Computed values

## initially bare TiN(100), with N replaced by O at 5.6 per nm², recoil ejection of Ti from the surface, Ti given 7.839 eV along the outward surface normal, 3 Ti-N and 2 Ti-O bonds to the rest of the surface, Δz = 0.27 Å below the highest atom, 0.71 nm² cell, 0 K, single run
r2SCAN molecular dynamics results
instantaneous restoring force experienced by Ti at time 9.51 fs: 2.15 eV/Å
instantaneous restoring force experienced by Ti at time 20.18 fs: 3.12 eV/Å
instantaneous restoring force experienced by Ti at time 32.49 fs: 3.00 eV/Å
instantaneous restoring force experienced by Ti at time 44.83 fs: 2.50 eV/Å
instantaneous restoring force experienced by Ti at time 61.64 fs: 1.44 eV/Å
instantaneous restoring force experienced by Ti at time 84.1 fs: 0.77 eV/Å